Calculated properties

Q: What does r2SCAN+rVV10 give for tetrakis(dimethylamido)hafnium adsorbed on a full inhibitor layer of butylamine (bound by BuNH2 → C4H10N* + ½ H2; 2.5 per nm²), less one molecule per cell, on bare Ru(0001) (1.57 nm² cell)?
A: The shortest distance from the molecule's Hf to the surface's Ru is 2.98 Å, the shortest distance from the molecule's N to the surface's Ru is 2.18 Å, the z(Hf, precursor) − z(top heavy atom, undisturbed layer) is -1.6 Å and the Bader charge of the adsorbate is -0.04 e.

Task: estimate the r2SCAN result for cubic GaP (gallium phosphide) (F4̄3m) (in tension along [111], other stresses relaxed).
Answer: tensile stress (true) at 15% extension 16.3 GPa and tensile stress (true) at 17.5% extension 15.9 GPa

Task: estimate the HSE06-D3//r2SCAN+rVV10 result for AlCl₃ on the bare (110) surface of rutile TiO₂ (coverage 0.87 per nm², intact) (remark: not checked against measurements; depends on the slab's thickness).
Answer: adsorption energy with respect to 1/2 Al₂Cl₆(g) -2.12 eV

Task: estimate the rev-vdW-DF2 result for Mo(CH3C(CH2)(CH3)N)((CH3)3CN) adsorbed on Si-terminated Mo3Si(110).
Answer: q_Bader(ads) -1.25 e, ΔΦ_ads at an area of 2.03 nm² per adsorbate -0.52 eV and largest harmonic frequency of the adsorbed species 3038 cm⁻¹